First-principles data

compound & symmetry & system & method & mean atomic volume [Å^3/atom] \\
\hline
Bi5SbSe4Te5 & Cm, monoclinic & (001) in-plane biaxial strain of -2.4% & PBE+D3(BJ) & 30.3 \\